Simulation summary

r2SCAN+D4 run on GeSe·2H2O in Cmc21 finished: net magnetic moment = 0.00 μB per atom
r2SCAN0 run on RaF2 in P4/nmm finished: formation energy = -4.09 eV per atom
r2SCAN+U run on K6Lu5VO12 in P-3m1 finished: density = 6.34 g/cm³, energy above competing phases = 34 meV/atom
r2SCAN+rVV10 run on ClCuHgSe in No. 55 finished: net magnetic moment = 0.00 μB per atom